Computed values

We ran GGA-PBEsol on monoclinic BeMn3Se4 (Cm, no. 8) and found that its ΔHf is -0.39 eV per atom.